ωB97X-D3(BJ) run on gaseous SeF3⁺, singlet, cation of: selenium trifluoride finished: center-to-ligand Se-F separation = 1.651 Å, bond angle ∠(F–Se–F) = 97 deg